Calculated properties

Task: estimate the a collision-limit estimate on r²SCAN-D4//PBE0-D3(BJ) result for the gas-phase reaction CoCp(CO)(OH2) → CoCp(OH2) + CO (remark: not checked against measurements; a ground state's spin is unsure).
Answer: upper limit of log10 k∞ (k∞ in s⁻¹) at 200 °C -3.2, upper limit of log10 k∞ (k∞ in s⁻¹) at 300 °C 0.4 and upper limit of log10 k∞ (k∞ in s⁻¹) at 400 °C 2.9

Q: What does a collision-limit estimate on ωB97M-V//PBE0-D3(BJ) give for the gas-phase reaction AlBr3(NH2Me) → AlBr3 + MeNH2 (remark: not checked against measurements)?
A: The upper limit of log10 k∞ (k∞ in s⁻¹) at 200 °C is -0.5, the upper limit of log10 k∞ (k∞ in s⁻¹) at 300 °C is 2.8 and the upper limit of log10 k∞ (k∞ in s⁻¹) at 400 °C is 5.1.